TaNbMn$_{2}$Fe$_{2}$ in Imm2, no. 44, 1/1 superlattice by r2SCAN (remark: doubtful: a missing or small moment may come from starting with too little spin, or none) → energy of formation 0.16 eV/atom
Hf$_{2}$ZrN in Cmmm, no. 65 by r2SCAN → volume 17.7 Å³/atom